Cs2MgSnSe2S2 (space group P-42_1m); r2SCAN+rVV10; mass density: 4.24 g/cc; atomisation energy per atom: 3.50 eV/atom
Ba4Sr2C9(001) slab (space group C2/m); the study of adsorption in HSE06+D4 (starting from r2SCAN's structures); HSE06+D4 adsorption energy of oxygen: 0.07 eV; HSE06+D4 adsorption energy of sulfur: -1.90 eV; E_ads(O) − E_ads(S) (HSE06+D4): 1.96 eV